Calculated properties

formula, symmetry, functional, result
MgIn2S4, I-42m, r2SCAN+rVV10, hole mass (in the ab plane) 0.95 m_e; hole mass (along c) 1.5 m_e
orthorhombic Pb3CrO6, No. 36, r2SCAN+rVV10, field gradient Vzz (Cr) -1.24 ×10²¹ V/m²; field gradient's asymmetry (Cr) 0.38; quadrupole coupling size (Cr) 4.49 MHz; highest NQR line (Cr) 2.30 MHz
tetragonal Ni2ZnGe, No. 123, r2SCAN, plasma frequency 6.61 eV; rms Fermi velocity 6.81 ×10⁵ m/s; resistivity times mean free path 7.90 ×10⁻¹⁶ Ω m²; lowest plasma frequency 6.30 eV; highest plasma frequency 7.19 eV; resistivity times mean free path along best axis 7.39 ×10⁻¹⁶ Ω m²
monoclinic Sb3O4Cl, No. 13, r2SCAN, electron mass (at 17° from c) 0.81 m_e; electron mass (at 17° from the normal to the bc plane) 1.1 m_e; electron mass (along b) 1.2 m_e
LaTiTe3, C2/m, r2SCAN+rVV10, nearest neighbours (Ti–Te) 2.78 Å; nearest neighbours (La–Te) 3.22 Å
cubic Pu3CSb, No. 221, r2SCAN, plasma frequency 1.84 eV; rms Fermi velocity 1.13 ×10⁵ m/s; resistivity times mean free path 27.5 ×10⁻¹⁶ Ω m²; spin polarisation of current -41 %
tetragonal Ba2AgZn3Ge4, No. 115, r2SCAN, unscreened plasma energy of free electrons 3.99 eV; least unscreened plasma energy over polarisations 3.05 eV; lowest plasmon 11.94 eV; sunlight absorbed by an opaque piece 43 %; daylight through a 10 nm film 28 %; width of hyperbolic range 0.04 eV
tetragonal La2Ni4CuSb3, No. 115, r2SCAN, states at Fermi level with spin-orbit coupling 0.46 per eV per atom